DFT results

[HSE06] monoclinic HfO2 in P21/c, Al on Hf's site next to Y on Hf's site, charge -1, spin 1/2, about C1 symmetry, nucleus: O with 3 Hf at 2.04 to 2.13 Å, 4.9 Å from the atom with the most spin (remark: this charge is never the stable one): principal ¹⁷O hyperfine value (smallest in size) = -0.53 MHz, principal ¹⁷O hyperfine value (middle in size) = -0.63 MHz, principal ¹⁷O hyperfine value (largest in size) = -7.93 MHz, core-polarization part of the isotropic ¹⁷O hyperfine coupling = 1.88 MHz
[HSE06] sapphire (Al2O3), cobalt at the aluminum position, charge -1, spin 3/2, about C3 symmetry, nucleus: O with 3 Al at 1.81 to 1.92 Å and 1 Co at 1.97 Å, 1.97 Å from the atom with the most spin, mean of 3 alike: principal ¹⁷O hyperfine value (smallest in size) = -9.82 MHz, principal ¹⁷O hyperfine value (middle in size) = -11.0 MHz, principal ¹⁷O hyperfine value (largest in size) = -19.2 MHz, core-polarization part of the isotropic ¹⁷O hyperfine coupling = 1.93 MHz